First-principles data

Q: What does HSE06 give for α-zirconium diantimonide (r2SCAN-optimized geometry with lattice parameters c < a < b)?
A: The (ρ₀λ)_a, constant mean free path is 145 ×10⁻¹⁶ Ω m², the ρ₀λ product along b (constant mean free path approximation) is 60.7 ×10⁻¹⁶ Ω m², the ρλ along the c axis at constant λ is 91.3 ×10⁻¹⁶ Ω m² and the ρλ (constant λ, from direction-averaged σ) is 87.4 ×10⁻¹⁶ Ω m².